According to HSE06 on r2SCAN+rVV10 geometries, zirconium-doped, cation-deficient AlN, hexagonal BN-like polymorph with planarity enforced, 6.25% dopant and 2.08% compensating vacancies on cation sites (clamped to the wurtzite phase's (0001) plane at +2% biaxial strain, one quasi-random Al44Zr3N48 cell) (remark: not checked against measurements) has a highest filled level relative to the wurtzite film's (aligned at the anions) of 0.21 eV and a lowest empty level relative to the wurtzite film's (aligned at the anions) of 0.14 eV.
According to HSE06 on r2SCAN+rVV10 geometries, layered hexagonal (held flat) GaN with Ca on 8.33% of the cation sites and Hf on 8.33% of the cation sites (clamped to the wurtzite phase's (0001) plane at -2% biaxial strain, one quasi-random Ga40Ca4Hf4N48 cell) (remark: not checked against measurements) has a highest filled level relative to the wurtzite film's (aligned at the anions) of 0.07 eV and a lowest empty level relative to the wurtzite film's (aligned at the anions) of -0.15 eV.
According to HSE06 on r2SCAN+rVV10 geometries, AlN in the flat-layer P6_3/mmc-type hexagonal structure (planarity imposed), with Zn on 8.33% and Hf on 8.33% of cation sites (clamped to the wurtzite phase's (0001) plane at +3% biaxial strain, one quasi-random Al40Zn4Hf4N48 cell) (remark: not checked against measurements) has a highest filled level relative to the wurtzite film's (aligned at the anions) of 0.63 eV and a lowest empty level relative to the wurtzite film's (aligned at the anions) of 0.34 eV.